DFT results

Calculations on an ordered monolayer of the phosphonic acid C6H7O3P (R-PO(OH)2 → RPO3* + H2, R = phenyl) on bare Cu(111) surface (molecules packed at 3.64 per nm², 1 to a cell) with optB88-vdW on rev-vdW-DF2 geometries (remark: not checked against measurements; noisy by about 0.05 eV) yield a WF of the uncoated surface of 5.08 eV.